DFT results

crystal	space group	functional	remark	formation energy [eV atom⁻¹]	lab value
ZnSnF6	R-3	LDA	-	-2.37	-
Ta2NiAl3	#194	PBEsol	-	-0.47	-
YSc2Rh3Ni3In3	#44	PBEsol	-	-0.57	-
Y2HfTiN2O4	C2	r2SCAN+D3(BJ)	-	-3.07	-
RbNbS3	Cmc21	LDA	doubtful: it includes the strain energy of another functional's geometry	-1.21	-
AuCu5Sn2	#139	PBEsol	-	0.02	-
CaPd2P2	P4/mmm	r2SCAN	-	-0.89	-
Pd2PtSn4	#12	SG4	-	-0.58	-
Zn3Ga	#139	HSE06	-	0.04	-
CsLiHgS2	#119	rSCAN	-	-1.05	-
NaIO3	#160	r2SCAN+D4	-	-0.96	NaIO3 (rhombic, Pnma): formation enthalpy = -480 kJ/mol (298 K)
Si5C	#156	RPA@r2SCAN	-	0.27	-
CaPtNiSi2	#119	LDA	-	-0.86	-
Zn5NiO6	#12	r2SCAN+rVV10	-	-1.52	-
YAgS2	#10	PET-OMat-S (machine-learned potential)	-	-1.35	-
GaSbAs2	#166	PET-MAD-S 1.6 (machine-learned potential)	-	0.02	-